an isolated slab with 6 metal-atom layers built from bulk antipolar Pbca HfO$_{2}$ in the (100) orientation (Miller indices refer to a 10.0 × 5.2 × 5.0 Å cell, 1 O per 26 Å² cell on each surface replaced by 2 F each) was studied in r2SCAN+rVV10 (remark: not checked against measurements), where its average bond length d$_{avg}$ of F at the surface (cation coordination number 1) equals 1.91 Å, its mean QTAIM charge of surface fluorine bonded to 1 cation equals -0.69 e, its avg. bond length of surface F (CN = 2) equals 2.09 Å, its average Bader charge of 2-fold coordinated surface F equals -0.74 e, its avg. bond length of surface O (CN = 2) equals 1.96 Å and its average Bader charge of 2-fold coordinated surface O equals -1.20 e.
an M-phase (P21/c) ZrO$_{2}$ (001) film with 8 layers of metal ions and vacuum on both sides (27 Å² surface cell, 2 × (one O swapped for 2 F) on each of the top and bottom faces) was studied in r2SCAN+rVV10 (remark: not checked against measurements), where its average bond length d$_{avg}$ of F at the surface (cation coordination number 1) equals 1.89 Å, its mean QTAIM charge of surface fluorine bonded to 1 cation equals -0.65 e, its avg. bond length of surface F (CN = 2) equals 2.10 Å, its average Bader charge of 2-fold coordinated surface F equals -0.75 e, its avg. bond length of surface O (CN = 3) equals 2.11 Å and its average Bader charge of 3-fold coordinated surface O equals -1.31 e.
Within r2SCAN+rVV10, an M-phase (P21/c) Hf$_{0.5}$Zr$_{0.5}$O$_{2}$ (110) film with 8 layers of metal ions and vacuum on both sides (38 Å² in-plane cell with alternate Hf and Zr layers, 2 O replaced by 2 × 2 F at each of the two surfaces) (remark: not checked against measurements) is found to have a mean bond length of F bound to 1 cation (at the face with the lower vacuum level) of 1.89 Å, a mean Bader charge of F bound to 1 cation (at the face with the lower vacuum level) of -0.66 e, an average M–F_2c bond length at the lower-vacuum-level surface of 2.14 Å, a mean Bader charge on F atoms coordinated by 2 cations on the lower-vacuum-level face of -0.77 e, an average M–F_3c bond length at the lower-vacuum-level surface of 2.24 Å and a mean Bader charge on F atoms coordinated by 3 cations on the lower-vacuum-level face of -0.77 e.